Calculated properties

## TaV2Co5 (I4/mmm), (100) surface, 7.2 Å film
DFT-PBEsol results
work function Φ: 4.60 eV

## Ag5Se(10-10) slab (P-62m, #189), 8.7 Å film
DFT-HSE06 results
work function Φ: 4.06 eV

## Ga5AgCa6 (Cmmm, #65)
DFT-HSE06 results
calculated band-gap energy: 0.00 eV

## SrNaAs (F-43m, #216)
DFT-r2SCAN results
lattice parameter a: 7.198 Å